DFT results

## MoTe2, freestanding sheet, 180°-twisted bilayer with Te in the hollow position
r2SCAN+rVV10 results
remark: doubtful: two programs disagree under rev-vdW-DF2
centre-to-centre interlayer spacing: 7.306 Å